DFT results

PBE predicts that the neutral Ga_{Al} defect (site 2 of 2) in InGaAl₂N₄ (space group P222₁, #17) (supercell of 32 atoms) has a mean radial shift ⟨Δr⟩ of the defect's first neighbours (negative if inward) of 0.054 angstrom and a largest displacement of a host atom of 0.055 angstrom.
PBE gives the neutral Vac_{Ge} defect in ordered Ge₀.₅Si₀.₅O₂ (space group P2₁/c, #14) (supercell of 36 atoms) a mean radial shift ⟨Δr⟩ of the defect's first neighbours (negative if inward) of 0.092 angstrom and a largest displacement of a host atom of 0.170 angstrom.
PBEsol gives the neutral Vac_{P} defect (next to 2 Al and 2 In) in InAl₂P₃ (space group Imm2, #44) (supercell of 30 atoms) a mean radial shift ⟨Δr⟩ of the defect's first neighbours (negative if inward) of -0.213 angstrom and a largest displacement of a host atom of 0.482 angstrom.
PBE+D3(BJ) gives the neutral In_{Se} defect (site 3 of 3) in InGa₃Se₃S (space group P3m1, #156) (supercell of 32 atoms) a mean radial shift ⟨Δr⟩ of the defect's first neighbours (negative if inward) of -0.098 angstrom and a largest displacement of a host atom of 0.098 angstrom.
rev-vdW-DF2 gives the neutral Vac_{O} defect (site 2 of 2) in NiPO₃ (space group C2/m, #12) (supercell of 30 atoms) (remark: not the ground state) a mean radial shift ⟨Δr⟩ of the defect's first neighbours (negative if inward) of 0.139 angstrom and a largest displacement of a host atom of 1.334 angstrom.
PBEsol gives a neutral Al-on-As antisite (next to 3 Al and 1 Ga) in GaAlAs2 (space group P3m1) (under -0.8% of biaxial strain in the (0001) plane, 36-atom cell) a mean radial shift ⟨Δr⟩ of the defect's first neighbours (negative if inward) of 0.068 angstrom and a largest displacement of a host atom of 0.124 angstrom.
PBE predicts that the neutral Vac_{Mg} defect (site 2 of 2) in Mg₂GeSiN₄ (space group Pc, #7) (supercell of 32 atoms) has a mean radial shift ⟨Δr⟩ of the defect's first neighbours (negative if inward) of 0.184 angstrom and a largest displacement of a host atom of 0.258 angstrom.
PBEsol predicts that a neutral Ge-on-Si antisite in Ge5Si (space group Imm2) (under -0.75% of biaxial strain in the (001) plane, 54-atom cell) has a mean radial shift ⟨Δr⟩ of the defect's first neighbours (negative if inward) of 0.037 angstrom and a largest displacement of a host atom of 0.038 angstrom.
r2SCAN gives a neutral Si vacancy (site 14 of 15) in GeSi15 (space group Cm) (48-atom cell) a mean radial shift ⟨Δr⟩ of the defect's first neighbours (negative if inward) of -0.128 angstrom and a largest displacement of a host atom of 0.421 angstrom.
PBEsol gives a neutral O vacancy (next to 1 Hf and 1 Ti) in Ba3HfTi2O9 (space group Cmm2) (30-atom cell) a mean radial shift ⟨Δr⟩ of the defect's first neighbours (negative if inward) of 0.103 angstrom and a largest displacement of a host atom of 0.123 angstrom.
PBEsol gives the neutral Al_{Mo} defect in Ti₂MoAl (space group Fm-3m, #225) (supercell of 32 atoms) a mean radial shift ⟨Δr⟩ of the defect's first neighbours (negative if inward) of 0.026 angstrom and a largest displacement of a host atom of 0.038 angstrom.
PBEsol predicts that the neutral Vac_{N} defect (next to 2 Hf, 2 Ti and 2 Zr) in HfZr₃Ti₂N₆ (space group Cm, #8) (supercell of 36 atoms) has a mean radial shift ⟨Δr⟩ of the defect's first neighbours (negative if inward) of 0.067 angstrom and a largest displacement of a host atom of 0.121 angstrom.
r2SCAN gives the neutral Vac_{Zn} defect (site 4 of 4) in MgZn₂Te₃ (space group P3m1, #156) (supercell of 36 atoms) a mean radial shift ⟨Δr⟩ of the defect's first neighbours (negative if inward) of -0.062 angstrom and a largest displacement of a host atom of 0.099 angstrom.
r2SCAN gives the neutral Vac_{Ti} defect in TiNbCN (space group P-1, #2) (supercell of 32 atoms) a mean radial shift ⟨Δr⟩ of the defect's first neighbours (negative if inward) of 0.083 angstrom and a largest displacement of a host atom of 0.165 angstrom.
r2SCAN gives a neutral Au vacancy in AuBe (space group P213) (32-atom cell) a mean radial shift ⟨Δr⟩ of the defect's first neighbours (negative if inward) of -0.006 angstrom and a largest displacement of a host atom of 0.156 angstrom.
PBE+D3(BJ) predicts that the neutral Se_{Sb} defect (site 2 of 3) in BiSb₃SeTe₅ (space group Cm, #8) (supercell of 30 atoms) has a mean radial shift ⟨Δr⟩ of the defect's first neighbours (negative if inward) of 0.002 angstrom and a largest displacement of a host atom of 0.089 angstrom.
PBEsol predicts that the neutral Vac_{N} defect in HfZrCN (space group P3m1, #156) (supercell of 36 atoms) has a mean radial shift ⟨Δr⟩ of the defect's first neighbours (negative if inward) of 0.063 angstrom and a largest displacement of a host atom of 0.127 angstrom.
PBE predicts that the neutral Ge_{P} defect in chalcopyrite zinc germanium diphosphide (space group I-42d, #122) (supercell of 32 atoms) has a mean radial shift ⟨Δr⟩ of the defect's first neighbours (negative if inward) of 0.078 angstrom and a largest displacement of a host atom of 0.148 angstrom.
PBEsol predicts that the neutral Vac_{Cd} defect (next to 1 S and 3 Se) in Cd₄SSeTe₂ (space group R3m, #160) (supercell of 32 atoms) has a mean radial shift ⟨Δr⟩ of the defect's first neighbours (negative if inward) of -0.138 angstrom and a largest displacement of a host atom of 0.175 angstrom.
PBE gives the neutral Vac_{O} defect (site 3 of 4) in monoclinic lanthanum orthotantalate (space group P2₁/c, #14) (supercell of 24 atoms) a mean radial shift ⟨Δr⟩ of the defect's first neighbours (negative if inward) of 0.018 angstrom and a largest displacement of a host atom of 0.166 angstrom.
PBEsol predicts that a neutral Zn vacancy (site 1 of 3) in ZnTe (space group P63mc) (36-atom cell) has a mean radial shift ⟨Δr⟩ of the defect's first neighbours (negative if inward) of -0.201 angstrom and a largest displacement of a host atom of 0.223 angstrom.
r2SCAN predicts that the neutral Vac_{In} defect (site 3 of 3) in ordered In₀.₇₅Al₀.₂₅N (space group P3m1, #156) (supercell of 32 atoms) has a mean radial shift ⟨Δr⟩ of the defect's first neighbours (negative if inward) of 0.172 angstrom and a largest displacement of a host atom of 0.302 angstrom.
PBEsol predicts that the neutral Vac_{N} defect (next to 2 Nb, 3 W and 1 Zr) in ZrNbW₂N₄ (space group Pmm2, #25) (supercell of 32 atoms) has a mean radial shift ⟨Δr⟩ of the defect's first neighbours (negative if inward) of -0.042 angstrom and a largest displacement of a host atom of 0.080 angstrom.
PBEsol predicts that the neutral Vac_{O} defect (next to 3 In and 1 Mg) in InGaMgO₄ (space group R3m, #160) (supercell of 28 atoms) has a mean radial shift ⟨Δr⟩ of the defect's first neighbours (negative if inward) of -0.011 angstrom and a largest displacement of a host atom of 0.074 angstrom.
PBEsol gives a neutral Bi-on-Se antisite (3-fold site) in BiSbSeTe2 (space group P1) (30-atom cell) a mean radial shift ⟨Δr⟩ of the defect's first neighbours (negative if inward) of -0.030 angstrom and a largest displacement of a host atom of 0.167 angstrom.
PBEsol predicts that the neutral Vac_{Pa} defect in PaBr₄ (protactinium(IV) bromide) (space group I4₁/amd, #141) (supercell of 30 atoms) has a mean radial shift ⟨Δr⟩ of the defect's first neighbours (negative if inward) of 0.227 angstrom and a largest displacement of a host atom of 0.738 angstrom.
PBE gives the neutral Si_{Ge} defect in ordered Ge₀.₁₂₅Si₀.₈₇₅ (space group P-43m, #215) (supercell of 32 atoms) a mean radial shift ⟨Δr⟩ of the defect's first neighbours (negative if inward) of -0.043 angstrom and a largest displacement of a host atom of 0.043 angstrom.
PBEsol predicts that the neutral Si_{Mo} defect in MoGeSi (space group I4mm, #107) (supercell of 27 atoms) has a mean radial shift ⟨Δr⟩ of the defect's first neighbours (negative if inward) of 0.042 angstrom and a largest displacement of a host atom of 0.059 angstrom.
LDA gives the neutral Vac_{Al} defect in Re₂AlB₂ (space group Cmmm, #65) (supercell of 25 atoms) a mean radial shift ⟨Δr⟩ of the defect's first neighbours (negative if inward) of -0.013 angstrom and a largest displacement of a host atom of 0.093 angstrom.
r2SCAN predicts that a neutral Hg vacancy (next to 4 Te) in Hg3STe2 (space group P3m1) (24-atom cell) has a mean radial shift ⟨Δr⟩ of the defect's first neighbours (negative if inward) of -0.289 angstrom and a largest displacement of a host atom of 0.327 angstrom.
PBEsol predicts that a neutral O vacancy in Ta6O (space group C2/m) (28-atom cell) has a mean radial shift ⟨Δr⟩ of the defect's first neighbours (negative if inward) of -0.069 angstrom and a largest displacement of a host atom of 0.292 angstrom.
PBE predicts that a neutral Cl vacancy in Rb2WCl6 (space group Fm-3m) (36-atom cell) has a mean radial shift ⟨Δr⟩ of the defect's first neighbours (negative if inward) of 0.279 angstrom and a largest displacement of a host atom of 0.279 angstrom.